Calculated properties

When the magnesium lanthanum rhodium silicide MgLaRhSi2 [I-4m2, no. 119] is calculated with MACE-MPA-0 (machine-learned potential), the second-order elastic constant C44 is 70.55 GPa, the Poisson's ratio (Voigt–Reuss–Hill average) is 0.276, the aggregate compressional wave velocity V_P is 5.619 km s⁻¹, the v_t (polycrystal) is 3.123 km s⁻¹ and the θ_D^el is 388.3 K. When the Hf-Zr-V compound HfZrV10 [C2/m, no. 12] (-0.8% (001) biaxial strain) is calculated with HSE06 hybrid DFT, the atomic volume is 15 Å^3/atom. We ran DFT (PBEsol) on Mg2ZnCd3Se2Te4 [C2, no. 5] and found that its aggregate compressional wave velocity V_P is 3.555 km s⁻¹, its v_t (polycrystal) is 1.730 km s⁻¹ and its θ_D^el is 185.2 K. We ran HSEsol on the La-Pt-Al compound La2PtAl3 [R-3m, no. 166] and found that its atomic volume is 21 Å^3/atom. When the lithium barium silver bromide LiBa2AgBr6 [R3, no. 146] is calculated with DFT (PBEsol), the compression modulus is 17 GPa. We ran DFT-LDA on Ga3AlP2Sb2 [Cmm2, no. 35] (same cell size and shape as Ga3AlP2As2) and found that its computed smallest direct gap is 0.383 eV. We ran SCAN+rVV10 on Ge5C3 [I-42m] and found that its enthalpy of formation is 0.5 eV atom⁻¹. Experiment gives unstrained SiC (phase not stated) a static permittivity of 9.72 (300 K). We ran r2SCAN meta-GGA on 10H-silicon carbide [P3m1, no. 156] (-0.5% (10-10) biaxial strain) and found that its static dielectric constant is 10.